formula	space group	method	calculated minimum direct band gap [eV]	experimental value
cubic SrTiO3	Pm-3m	HSE	3.637	smallest direct gap 3.74 eV (photoelectrolysis quantum efficiency)